formula & system & method & remark & result \\
\hline
amorphous InGaZnO4 (cooled at 3 K/ps) & O atom (bonded to 1 In, 1 Ga and 2 Zn at 1.86 to 2.15 Å), defect-free, quenched sample 3 & LAK on r2SCAN geometries & such values missed their lab check; a learned potential made the glass & ¹⁷O C_Q 2.70 MHz \\
amorphous SiO2 with 4.1 Si-CH3 per nm² & reaction MoCl5 → MoCl4* + Cl* (opening one of the surface's Si-O bonds), 1.45 nm² cell & rev-vdW-DF2//r2SCAN+rVV10 & not checked against measurements; may include the release of crowding strain; one patch of a glass that a learned potential made; the slab may have a lower form & reaction energy with the products still adsorbed, referenced to the separated reactants 1.23 eV \\